{"compound": "Co₂GeLaSiZr", "space_group": "P2/m", "system": "1/1 superlattice", "method": "MACE-MPA-0 (machine-learned potential)", "arithmetic mean of the Voigt and Reuss shear moduli [GPa]": 59.65, "Young's modulus (Voigt–Reuss–Hill average) [GPa]": 151.9, "ν_VRH": 0.273, "polycrystalline P-wave velocity [km s⁻¹]": 5.305, "speed of sound (shear waves, polycrystal) [km s⁻¹]": 2.965, "Debye temperature from elastic wave velocities [K]": 372.9}
{"compound": "GeNi₂SiTi₂", "space_group": "P2₁/m", "system": "2/2 superlattice", "method": "PET-OMat-S (machine-learned potential)", "Debye temperature from elastic wave velocities [K]": 492.7}
{"compound": "N₂TaVZr₂", "space_group": "P4mm", "method": "LAK", "theoretical band gap [eV]": 0.00}
{"compound": "As₂HfRh₂", "space_group": "P3̄m1", "method": "r2SCAN", "density [g/cm^3]": 10.35, "avg. NN distance rNN [Å]": 2.482, "unit cell dimension a [Å]": 4.030, "unit-cell parameter c [Å]": 6.093, "average distance between As and its 7 nearest neighbours [Å]": 2.571}
{"compound": "Al₄FeMn", "space_group": "P4/mmm", "method": "LDA", "net magnetic moment μ [μ_B/atom]": 0.15}
{"compound": "BiEr₂Se", "space_group": "R3̄m", "method": "HISS", "maximum spin magnetic moment on a single atom [μ_B]": 3.029}
{"compound": "Mg₂N₄SiSn", "space_group": "Pm", "system": "2/2 superlattice", "method": "PBEsol", "electron band mass [m_e]": 0.23}
{"compound": "SSeTa", "space_group": "R3m", "system": "2/2 superlattice", "method": "r2SCAN+D3(BJ)", "cell volume per atom [A^3/atom]": 20.7}
{"compound": "NiAgIn4", "space_group": "P4/nbm", "system": "1 + 1 superlattice", "method": "SevenNet-0 (machine-learned potential)", "remark": "doubtful: it relaxed to a cell whose proportions differ from the given one's by over 8%", "cell volume per atom [A^3/atom]": 21.1}
{"compound": "CoFeSiZn", "space_group": "Pmma", "system": "2/2 superlattice", "method": "PBEsol", "cell volume per atom [A^3/atom]": 10.8}
{"compound": "Ca₂Cu₂LaScSe₆", "space_group": "P1̄", "system": "2/2 superlattice", "method": "PBEsol", "cell volume per atom [A^3/atom]": 23.3}
{"compound": "Ta6RhSb", "space_group": "Pm-3", "system": "1 + 1 superlattice", "method": "HSE06", "density of states within about 0.4 eV of the Fermi energy [states/eV per atom]": 0.832}
{"compound": "CoMnRu₄Sb₂", "space_group": "P4/mmm", "system": "1/1 superlattice", "method": "PET-OMat-S (machine-learned potential)", "bulk elastic modulus [GPa]": 177}
{"compound": "Ir₂Pt₂W", "space_group": "P4/n", "system": "2/2 superlattice", "method": "PET-OMat-S (machine-learned potential)", "bulk elastic modulus [GPa]": 286}
{"compound": "Rh4Ni", "space_group": "I4/mmm", "method": "TM", "density of states within about 0.4 eV of the Fermi energy [states/eV per atom]": 1.503}
{"compound": "AsCaPRb₂Sr", "space_group": "Pmm2", "system": "1/1 superlattice", "method": "PET-OMat-S (machine-learned potential)", "bulk elastic modulus [GPa]": 20}